Computed values

DFT (r2SCAN) run on trigonal CoPd(10-10) slab (#164), 6.8 Å film finished: density of states N(E) averaged over approximately E_F ± 0.2 eV = 0.747 states/eV per atom, spin polarization ratio near the Fermi energy = -64.07 %, largest single-site spin moment (m_max) = 2.109 μB
PBE+D3(BJ) run on monoclinic ZrVS2Se2 (#6) finished: density of states N(E) averaged over approximately E_F ± 0.2 eV = 0.482 states/eV per atom, spin polarization ratio near the Fermi energy = 73.18 %, largest single-site spin moment (m_max) = 1.101 μB
DFT-PBE run on cubic CuAl3(111) slab (#221), 4.5 Å film finished: density of states N(E) averaged over approximately E_F ± 0.2 eV = 0.682 states/eV per atom
DFT-PBEsol run on trigonal CoCuSn2 (#164) finished: density of states N(E) averaged over approximately E_F ± 0.2 eV = 0.639 states/eV per atom